With r2SCAN+rVV10//rev-vdW-DF2, we obtain for adsorbed SiH4 on the silicon-terminated (111) surface of NiSi2 already bearing 7.8 CO per square nanometer (supercell area of 1.15 nm²) (remark: the same calculation in rev-vdW-DF2 missed its lab check on clean surfaces; the surface itself rearranges; the layer rearranges into a lower form than its reference; an adsorbed state may be short-lived; the layer has a lower arrangement that the search missed; the layer is metastable) an adsorption energy (negative if bound) of -0.37 eV and a change in adsorption energy from the clean surface (positive if weaker) of -0.17 eV.

With rev-vdW-DF2//r2SCAN+rVV10, we obtain for AlEt3 adsorbed on hydroxylated bixbyite Y2O3(111), with 3.1 bridging OH per nm² (molecular adsorption, coverage 0.52 nm⁻²) (remark: not checked against measurements; counts from the monomer, though the vapour can be largely dimers) an adsorption energy (negative if bound) of -2.45 eV.